Simulation summary

Compound  System  Functional  Remark  Result
elementary step NCCN* → 2CN* on the Mo(321) surface  -  RPBE//rev-vdW-DF2  the top lies below the separated reactants or products  activation energy from the adsorbed reactant -0.01 eV
the reaction Ta(CH3O)3* → Ta(CH3O)2* + CH3O* on Si-terminated TaSi2(10-12)  -  rev-vdW-DF2  this method missed its lab check; the surface itself rearranges; only an estimate, as no saddle converged  activation energy from the adsorbed reactant 0.63 eV
CH3CHCHN(CH3)CH3(a) → N(CH3)2(a) + CH3CHCH(a), NiSi(111), Ni/Si termination  -  optB88-vdW//rev-vdW-DF2  the same calculation in rev-vdW-DF2 missed its lab check  activation energy from the adsorbed reactant 0.82 eV; ETS relative to the gas-phase reactant -1.23 eV
reaction AlCpCl2* → AlCpCl* + Cl* on Al-terminated θ-CuAl2(001)  -  optB88-vdW//rev-vdW-DF2  the same calculation in rev-vdW-DF2 missed its lab check; the saddle has no imaginary mode on a rigid slab  activation energy from the adsorbed reactant 0.46 eV; ETS relative to the gas-phase reactant -1.43 eV
loss of one H atom from adsorbed C2H5 to the Ir(211) surface, leaving CH3CH* and H*  -  RPBE//rev-vdW-DF2  -  activation energy from the adsorbed reactant 0.12 eV
the reaction cyclo[CH2CH2CH2CH2CHCH]* → cyclo[CH2CH2CH2CHCHCH]* + H* on Al-terminated Al3Ti(110)  -  RPBE//rev-vdW-DF2  the reactant is unbound in this method, so this means little  activation energy from the adsorbed reactant 1.39 eV
CHCHCHC* → CCHCHC* + H* on Al/Ni-terminated NiAl(110)  -  optB88-vdW//rev-vdW-DF2  the same calculation in rev-vdW-DF2 missed its lab check  activation energy from the adsorbed reactant 0.86 eV
the reaction Ru(CH2CHCHCH2)(PhEt)* → Ru(CH2CHCHCH2)* + PhEt* on Ru(0001) precovered with 1.3 PhEt per nm²  1.59 nm² cell, PhEt: ethylbenzene  rev-vdW-DF2  this method missed its lab check on clean surfaces' barriers; an earlier saddle may be higher  activation energy from the adsorbed reactant 0.07 eV; ETS relative to the gas-phase reactant -2.54 eV
reaction Ir(cyclo[CH2CH2CHCHCH2CHCHCH])(EtCp)* → Ir(EtCp)* + cyclo[CH2CH2CHCHCH2CHCHCH]* on Al/Ir-terminated IrAl(110)  -  rev-vdW-DF2  this method missed its lab check  activation energy from the adsorbed reactant 0.83 eV
elementary step RhH(PF3)4* → Rh(PF3)4* + H* on the Si-terminated (011) surface of MnP-type RhSi (axes b < a < c)  -  r²SCAN+rVV10//rev-vdW-DF2  the same calculation in rev-vdW-DF2 missed its lab check  activation energy from the adsorbed reactant 0.24 eV; ETS relative to the gas-phase reactant -0.55 eV
reaction Rh(MeCp)(chd)* → Rh(MeCp)* + chd* on Rh(211)  chd: 1,3-cyclohexadiene  RPBE//rev-vdW-DF2  DFT didn't follow the whole path  activation energy from the adsorbed reactant 0.03 eV; ETS relative to the gas-phase reactant -0.05 eV
Cl–H bond scission of HCl* to Cl* + H* over the Si termination of NiSi2(111)  -  r²SCAN+rVV10//rev-vdW-DF2  the same calculation in rev-vdW-DF2 missed its lab check  activation energy from the adsorbed reactant 0.27 eV; ETS relative to the gas-phase reactant 0.07 eV